Computed values

When Mo at the coincidence interface of Cu(111) with Ti-terminated TiN(111) (one solute atom per 0.66 nm², matched at 4:3 surface cells, rotated by 30°, TiN strained by -2.4% and -2.4%) is calculated with r²SCAN (remark: not checked against measurements; an idealized interface, with no sites tried inside the TiN; the conductor would break within itself first), the ΔE$_{seg}$^s, bulk Cu substitutional site → Cu fracture surface (negative if segregation is favored) is 0.03 eV.
When Hf segregant at the N-terminated Cu(111)/WC-type TaN(0001) coincidence interface (area per solute 0.66 nm², supercell with 4:3 surface cells, rotation angle 30°, in-plane strains in TaN of -0.6% and -0.6%) is calculated with r²SCAN (remark: not checked against measurements; an idealized interface, with no sites tried inside the TaN; may depend strongly on the coverage; the two sides sheared, so it depends on the coverage; the fracture surfaces are metastable), the ΔE$_{seg}$^s, bulk Cu substitutional site → Cu fracture surface (negative if segregation is favored) is -0.10 eV.
When Si at the fcc Cu Σ7 (321)[$\bar{1}$11] symmetric tilt GB (one solute per 0.96 nm² of boundary area) is calculated with r²SCAN (remark: not checked against measurements), the surface segregation energy from a substitutional site in bulk Cu, solute at its most stable site on either fracture surface (negative if bound) is -0.42 eV.
When P at the Cu(111)/C-terminated 3C-SiC($\bar{1}$$\bar{1}$$\bar{1}$) coincidence interface (area per solute 0.72 nm², supercell with 13:9 surface cells, rotation angle 13.9°, in-plane strains in SiC of -1.4% and -1.4%) is calculated with r²SCAN (remark: not checked against measurements; an idealized interface, with no sites tried inside the SiC), the ΔE$_{seg}$^s, bulk Cu substitutional site → Cu fracture surface (negative if segregation is favored) is -1.01 eV.